First-principles data

Crystal  Symmetry  Theory  ΔE_mix vs. R-3m KGaH and R-3m RbGaH [meV atom⁻¹]
Ga4 H4 K1 Rb3  Pm, no. 6  SOGGA  0.925